Computed values

Y3NiGe3 (C2/m) was studied in DFT (r2SCAN), where its CIELAB lightness L* equals 71, its a* equals 0.00, its b* (CIELAB color) equals 1 and its chroma C* equals 1.
Within DFT (r2SCAN), TiIr6Zn5 (Immm) is found to have a CIELAB lightness L* of 75, an a* of 1, a b* (CIELAB color) of -3 and a chroma C* of 3.
BaNiRuAs$_2$ (I$\bar{4}$m2) was studied in DFT (r2SCAN), where its CIELAB lightness L* equals 68, its a* equals 5, its b* (CIELAB color) equals 2 and its chroma C* equals 6.
ZrTi2V (P4/mmm) was studied in DFT (r2SCAN), where its CIELAB lightness L* equals 76, its a* equals 1, its b* (CIELAB color) equals 0.00 and its chroma C* equals 1.
HfZrSnC (P-3m1) was studied in DFT (r2SCAN), where its CIELAB lightness L* equals 74, its a* equals 1, its b* (CIELAB color) equals -2 and its chroma C* equals 2.
Within DFT (r2SCAN), La2Pd4SnGe3 (P-4m2) is found to have a CIELAB lightness L* of 76, an a* of -3, a b* (CIELAB color) of 14 and a chroma C* of 14.
Sc$_3$Ru$_2$PdGa$_3$ (P$\bar{6}$2m) was studied in DFT (r2SCAN), where its CIELAB lightness L* equals 76, its a* equals -1, its b* (CIELAB color) equals -2 and its chroma C* equals 2.
Ta$_5$NbRh$_2$ (P$\bar{4}$m2) was studied in DFT (r2SCAN), where its CIELAB lightness L* equals 85, its a* equals -1, its b* (CIELAB color) equals -2 and its chroma C* equals 2.
Within DFT (r2SCAN), BaCaMg$_2$Sn$_2$ (P$\bar{3}$m1) is found to have a CIELAB lightness L* of 76, an a* of 0.00, a b* (CIELAB color) of 1 and a chroma C* of 1.
MgGaGe (R$\bar{3}$m) was studied in DFT (r2SCAN), where its CIELAB lightness L* equals 82, its a* equals -1, its b* (CIELAB color) equals -5 and its chroma C* equals 5.
Within DFT (r2SCAN), LaPdCd (P$\bar{6}$2m) is found to have a CIELAB lightness L* of 78, an a* of 3, a b* (CIELAB color) of 14 and a chroma C* of 14.
Ti$_2$Ni$_5$Pt (Pbam) was studied in DFT (r2SCAN), where its CIELAB lightness L* equals 85, its a* equals 0.00, its b* (CIELAB color) equals -2 and its chroma C* equals 2.
Within DFT (r2SCAN), YAgAs2 (I4/mmm) is found to have a CIELAB lightness L* of 73, an a* of 3, a b* (CIELAB color) of 2 and a chroma C* of 3.
Sc$_5$Ru$_4$Sn (P4/mmm) was studied in DFT (r2SCAN), where its CIELAB lightness L* equals 75, its a* equals 1, its b* (CIELAB color) equals 5 and its chroma C* equals 5.
BaGa$_2$Al$_4$ (Cmmm) was studied in DFT (r2SCAN), where its CIELAB lightness L* equals 86, its a* equals -1, its b* (CIELAB color) equals -2 and its chroma C* equals 2.
Cu$_2$Al$_3$ (R$\bar{3}$m) was studied in DFT (r2SCAN), where its CIELAB lightness L* equals 89, its a* equals 2, its b* (CIELAB color) equals 2 and its chroma C* equals 3.
Co3Ge (Fm-3m) was studied in DFT (r2SCAN), where its CIELAB lightness L* equals 83, its a* equals -8, its b* (CIELAB color) equals 19 and its chroma C* equals 20.
La3Cu4Ag2 (C2/m) was studied in DFT (r2SCAN), where its CIELAB lightness L* equals 80, its a* equals 11, its b* (CIELAB color) equals 13 and its chroma C* equals 17.
HfZn$_2$Al (P4/mmm) was studied in DFT (r2SCAN), where its CIELAB lightness L* equals 75, its a* equals -2, its b* (CIELAB color) equals -2 and its chroma C* equals 3.
Zr$_2$Mo (Cmcm) was studied in DFT (r2SCAN), where its CIELAB lightness L* equals 78, its a* equals 0.00, its b* (CIELAB color) equals 1 and its chroma C* equals 1.
Sc$_{10}$Ge$_3$Si$_3$ (P$\bar{6}$2m) was studied in DFT (r2SCAN), where its CIELAB lightness L* equals 76, its a* equals -1, its b* (CIELAB color) equals 4 and its chroma C* equals 4.
In$_2$Ga$_6$Sn (P$\bar{3}$m1) was studied in DFT (r2SCAN), where its CIELAB lightness L* equals 95, its a* equals 0.00, its b* (CIELAB color) equals 0.00 and its chroma C* equals 0.00.
NiAsP (P2$_1$3) was studied in DFT (r2SCAN), where its CIELAB lightness L* equals 82, its a* equals -1, its b* (CIELAB color) equals 0.00 and its chroma C* equals 1.
Within DFT (r2SCAN), Tb$_3$Ir$_2$Ge$_3$ (Cmcm) is found to have a CIELAB lightness L* of 71, an a* of 4, a b* (CIELAB color) of -2 and a chroma C* of 5.